Calculated properties

formula & space group & system & functional & remark & result \\
\hline
K2TiF6 & P-3m1 & neutral F vacancy, 27-atom cell & PBEsol & - & net spin moment of the cell 1 μB; largest spin moment on one atom 0.341 μB \\
ordered Si0.5Sn0.5 & Cm, monoclinic & - & PBEsol & - & volume 26.6 Å³ per atom \\
ordered Sn0.5Ge0.5O2 & P21/c, monoclinic & (010) surface, slab thickness = 4.7 Å & HSE06@PBE & - & calculated band gap 3.47 eV \\
NbO2 & C2/m, monoclinic & (001) surface, slab thickness = 6.3 Å & PET-OMAD-S (machine-learned potential) & - & surface energy 1.01 J/m² \\
ordered Mg0.5Cd0.5SnO3 & R3, rhombohedral & - & SevenNet-0 (machine-learned potential) & - & shear modulus (Hill average) 55.20 GPa; Young's modulus (Hill average) 146.2 GPa; highest zone-centre vibration of the computed cell 599.4 cm⁻¹; energy of mixing from MgSnO3 and CdSnO3 in the R32 structure -1.356 meV/atom; Poisson's ratio (Hill average) 0.324; longitudinal speed of sound in a polycrystal 5.831 km/s \\
TiPBr & P3m1, trigonal & Ge-for-P substitution, 1 out of 9 & LDA & doubtful: it includes the strain energy of another functional's geometry & substitution energy 1.70 eV \\
GeSi11 & P3m1, trigonal & N-for-Ge substitution, 1 out of 4 & MACE-MPA-0 (machine-learned potential) & - & substitution energy 0.78 eV \\
Y2GeSiO7 & Cm, monoclinic & Cl-for-O substitution (site 5 of 5), 1 out of 21 & HSE06@PBE & - & calculated widest gap near the Fermi level 3.429 eV; calculated gap between filled and empty levels 1.400 eV; net spin moment of the cell 1 μB; largest spin moment on one atom 0.174 μB \\